Simulation summary

* SrMg6Ga2 (P4/mmm): HSE06 hybrid DFT DOS near E_F (about ±0.4 eV) 0.335 states/eV per atom
* LaLu2NiAl3Ge2 (Amm2): PET-OMat-S (machine-learned potential) v_t (polycrystal) 2.763 km/s, elastic-constant Debye temperature T_D 337.1 K
* Rb3Mn2Br7 (I4/mmm), neutral Rb vacancy (12-fold site), 24-atom cell, from the pure elements: PET-OMat-S (machine-learned potential) (remark: not the ground state) formation energy E_f 3.37 eV
* TiV3O8 (C222): AM05 (remark: doubtful: it includes the strain energy of another functional's geometry) ΔE_mix vs. I41/amd TiO2 and I41/amd VO2 15.62 meV atom⁻¹
* VCrMoMn3 (I4/mmm): r2SCAN meta-GGA (remark: doubtful: the cell and its end members may not have kept one structure) ΔE_mix vs. P4/mmm VCr2Mn3 and P4/mmm VMo2Mn3 15.94 meV atom⁻¹
* Cr3C (001) (Pnma), 6.7 Å thick layer: r2SCAN meta-GGA avg. NN distance r_NN 1.980 Å, slab thickness between the outermost nuclei 5.204 Å, shortest interatomic distance d_min 1.916 Å
* MgLa2MnO6 (11-20) (R-3), 11.0 Å thick layer: HISS net magnetization 0.30 μB per atom
* Co4PtNiAl2 (C2/m), Ge substituting for Al, 1 in 8: DFT (PBEsol) unit cell dimension a 8.067 Å, b 3.601 Å, lattice parameter c 7.150 Å, ⟨d⟩ from the doped site to its 12 NNs 2.547 Å, change in average atomic volume -0.078 %
* NaSrVF6 (P312): PBE0 (remark: doubtful) calculated width of the largest electronic gap close to E_F 4.535 eV
* Mg4Sc5Al (P4/mmm): DFT (PBEsol) DOS near E_F (about ±0.2 eV) 1.010 states/eV per atom, Voigt–Reuss–Hill shear modulus 31.63 GPa, Hill-averaged Young's modulus 79.89 GPa, c11 73.75 GPa, c12 46.22 GPa, c13 49.48 GPa
* Y2PdGa (110) (P4/mmm), 4.9 Å thick layer: WC (remark: doubtful) DOS near E_F (about ±0.2 eV) 1.240 states/eV per atom
* Ca4PdIn (C2/c): DFT (PBEsol) formation enthalpy -0.44 eV per atom
* Mo3S3I (R-3), neutral point defect S_i, 28-atom supercell, referenced to the pure elements: HSE06 hybrid DFT (remark: doubtful: it includes the strain energy of another functional's geometry) formation energy E_f 1.78 eV
* strontium magnesium pyrophosphate (C2): HSE06 hybrid DFT calculated band-gap energy 6.94 eV
* Tl2PtCl4Br2 (I4/mmm), (101) surface, 5.7 Å film: r2SCAN+SOC (remark: doubtful: it includes the strain energy of another functional's geometry) surface energy γ 0.07 J m-2
* Li2Ni13Au5 (I-4), large pair separation: r2SCAN meta-GGA (remark: doubtful) energy of the pair relative to the two isolated defects 0.078 eV